compound & space group & functional & remark & transverse elastic wave velocity in the polycrystal [km/s] & Θ$_{D}$ (elastic) [K] \\
\hline
Ag3 Cu1 O4 & Fmmm & SevenNet-0 (machine-learned potential) & - & 1.387 & 194.0 \\
Co3 Fe6 Mn1 Ni6 & I4mm & MEAM (force field) & - & 2.785 & 413.5 \\
Au3 Pd1 W1 & Cm & EAM (force field) & - & 1.358 & 178.5 \\
Br2 Cl2 Fr1 K2 Rb1 & P2/m & PET-MAD-S 1.6 (machine-learned potential) & - & 1.589 & 155.3 \\
BeCd2HgTe4 & I-42m & PBEsol & - & 1.693 & 180.3 \\
Ag1 Au1 O3 & Cc & SevenNet-l3i5 (machine-learned potential) & - & 1.871 & 259.7 \\
Ag3 Al8 Ir2 Ni2 Pt1 & Amm2 & PET-OMat-S (machine-learned potential) & - & 2.241 & 309.0 \\
ordered MgTe$_{0.5}$S$_{0.5}$ & Cmmm & PBEsol & doubtful: two programs disagree under PBEsol & 1.727 & 190.1 \\